HSE06 run on PtAlF₆ (space group C2/m) (remark: doubtful: it includes the strain energy of another functional's geometry) finished: energy of formation = -2.27 eV/atom
SevenNet-l3i5+D3(BJ) (machine-learned potential) run on SrSn2N2 (space group R-3m) (remark: doubtful: it relaxed to a cell whose proportions differ from the given one's by over 8%) finished: energy of formation = -0.43 eV/atom
GGA-PBEsol run on HfV₂WO₁₀ (space group P4) finished: energy of formation = -2.52 eV/atom
optB88-vdW run on ZrTiSe₂Te₂ (space group P3m1) finished: energy of formation = -1.08 eV/atom
LAK run on TaNb3AsN3 (space group Pmm2) (remark: doubtful: it includes the strain energy of another functional's geometry) finished: energy of formation = -0.83 eV/atom
r2SCAN+D3(BJ)-ATM run on MgYNO (space group Pmc21) finished: energy of formation = -2.33 eV/atom
r²SCAN run on Rb2Ga2SeTe3 (space group C2) finished: energy of formation = -0.89 eV/atom
GGA-PBEsol run on Ru₂CuAl₃ (space group P4/mmm) finished: energy of formation = -0.57 eV/atom
rev-vdW-DF2 run on ScCuAg (space group I4mm) finished: energy of formation = -0.28 eV/atom
r²SCAN run on Hf₈Fe₃Ni (space group P422) finished: energy of formation = -0.08 eV/atom
MACE-MPA-0+D3(BJ) (machine-learned potential) run on CdZnSe₂ (space group I-42d) finished: energy of formation = -0.63 eV/atom
AM05 run on CaMgSF₂ (space group P4mm) finished: energy of formation = -2.83 eV/atom
PET-MAD-S 1.6 (machine-learned potential) run on Sc₄Al₂CN (space group P-3m1) finished: energy of formation = -0.91 eV/atom
r²SCAN run on Ba₂MgS₃ (space group P-3m1) finished: energy of formation = -2.06 eV/atom
HSE06 run on Ta₂W₂Al (space group I4/mmm) finished: energy of formation = -0.08 eV/atom
vdW-DF-cx run on Ba₂RuCuN (space group P4/mmm) finished: energy of formation = -0.34 eV/atom
r²SCAN run on Zr3Ta2Al (space group Cmmm) finished: energy of formation = -0.04 eV/atom
optB86b-vdW run on Hf₄ZnGeC₂ (space group P-6m2) finished: energy of formation = -0.76 eV/atom
BEEF-vdW run on K2LiScI3Br3 (space group Cm) finished: energy of formation = -1.71 eV/atom
HSE06 run on GaAlPBi (space group Pmm2) (remark: doubtful: it includes the strain energy of another functional's geometry) finished: energy of formation = -0.21 eV/atom
HSE06 run on Ba₂Ag₃Ga (space group Pmm2) finished: energy of formation = -0.29 eV/atom
SCAN run on cubic Ca₂Sn (remark: doubtful: it includes the strain energy of another functional's geometry) finished: energy of formation = -0.71 eV/atom
GGA-PBEsol run on W2GeSi3 (space group P4/mmm) finished: energy of formation = -0.32 eV/atom
mBEEF run on Ti₆ZnAs₂ (space group P-62m) finished: energy of formation = -0.63 eV/atom